Computed values

In-Ga-Zn oxide (amorphous, 1:3:6 metal atomic ratio), metal with a share of the trapped electrons at an O vacancy (charge 0); r2SCAN meta-GGA (remark: such values missed their lab check; a learned potential made the glass; some sites may ionize in a larger cell; some sites include a lasting rearrangement of the glass); mean absolute ⁶⁷Zn NQCC (C_Q) across 24 sites where that atom is Zn: 21.1 MHz; ⁶⁷Zn NMR quadrupolar coupling magnitude abs(C_Q), lowest of 24 Zn sites: 8.9 MHz; maximum absolute nuclear quadrupole coupling constant C_Q of zinc-67 among 24 sites where that atom is zinc: 50.0 MHz; 1σ spread in the magnitude of C_Q(⁶⁷Zn) across 24 Zn sites: 10.1 MHz; ⁷¹Ga QCC magnitude (C_Q), avg. of 31 sites where the metal is Ga: 20.2 MHz; absolute ⁷¹Ga C_Q (lowest of 31 sites where that metal is Ga): 5.6 MHz